r2SCAN+rVV10 run on a 3-atom Pt cluster on hydroxylated monoclinic HfO2(-111), with 2.3 terminal OH and 2.3 bridging OH per nm², lowest flat-lying form finished: minimum intra-cluster Pt-Pt bond length = 2.48 Å, distance to the nearest surface O atom = 2.09 Å, Q_Bader of the cluster = -0.17 e, total Hirshfeld spin moment of the cluster = 0.0 μB, adhesion energy relative to the free cluster frozen in its supported geometry (positive = bound) = 4.71 eV